DFT results

formula	symmetry	case	method	remark	d(Ta–N) of the most stretched bond at tensile strain ε = 57.5% [Å]	d(Ta–N) of the most stretched bond at tensile strain ε = 60% [Å]
TaN (tantalum(III) nitride)	Fm-3m	in tension along [111], other stresses relaxed	DFT-r2SCAN	in r2SCAN the structure is unstable, or nearly so, even before it's strained	2.583	2.607